DFT results

unimolecular decomposition of SnCl3(NH2)(g) to SnCl2(NH2)(g) and Cl(g) by ωB97M-V//ωB97X-D3(BJ) (remark: not checked against measurements) -> bond dissociation energy at 0 K 3.61 eV
vapor-phase ligand metathesis of PtF6 with AlCl3 giving PtClF5 and AlCl2F by PBE0-D3(BJ)//ωB97X-D3(BJ) (remark: not checked against measurements; the saddle lies below the separated products; strong spin-orbit coupling is left out) -> activation enthalpy at 298 K (from separated reactants, triplet path) -111.8 kJ/mol
amorphous mixed oxide of indium, gallium and zinc in the atomic proportions 1:2:1, O atom (bonded to 1 In, 2 Ga and 1 Zn; 2.62 Å from the defect) at an O vacancy holding two H (charge 0; as two H on metals; the missing O was bonded to 1 In, 2 Ga and 1 Zn; nearest metals Ga at 1.8 Å, Ga at 2.1 Å, In at 2.1 Å, Zn at 2.6 Å and Zn at 3.6 Å) by r2SCAN meta-GGA (remark: such values missed their lab check; a learned potential made the glass) -> quadrupole coupling C_Q of ¹⁷O 1.98 MHz, field-gradient asymmetry η 0.82
bare Mo(110) surface, C atom (in C6H14N; bonded to H, N and 2 C; one of 2 alike) of the adsorbed product of the step SiH3(NiPr2) → SiH3* + NiPr2*, coverage 0.89 per nm² by RPBE ΔSCF on r²SCAN+rVV10 geometries (remark: not checked against measurements; the product may have lower forms) -> core-level C 1s binding-energy shift (relative to C bonded to H, N and 2 C in gaseous SiH3(NiPr2), after adding the adsorbate-free surface's work function) -1.28 eV